Within r2SCAN+rVV10//rev-vdW-DF2, CHCHCCH(O)CH2CHCC* dissociation into CHCHCCHO* and CH2CHCC* on Rh(100) (remark: not checked against measurements) is found to have a Δ_rE for separately adsorbed species of -0.99 eV.